Q: What does r2SCAN+rVV10 give for MnSeO₃ in Pnma, No. 62?
A: The density is 4.99 g/cm³, the energy above competing phases is 110 meV/atom and the cohesive energy is 4.33 eV/atom.

Q: What does r2SCAN give for CaCoGe2O6 in C2/c?
A: The density is 4.75 g/cm³, the energy above competing phases is 17 meV/atom and the cohesive energy is 5.21 eV/atom.